Simulation summary

In7Sc3 (No. 2), Zr(Sc) center (next to 10 In and 2 Sc), 1 out of 9 by HSE => substitutional energy 0.15 eV
Zr3Cu4Si4 (C2/m), Ta substituting for Zr (12-fold site), 1 in 9 by GGA-PBEsol => substitutional energy 1.44 eV
AlGa2InP4 (No. 156), Sn(In) center, 1 out of 4 by GGA-PBEsol => substitutional energy 0.99 eV
open-framework silicon (Si24) (No. 63), Re(Si) center (site 2 of 3), 1 out of 36 by GGA-PBEsol => substitutional energy 3.29 eV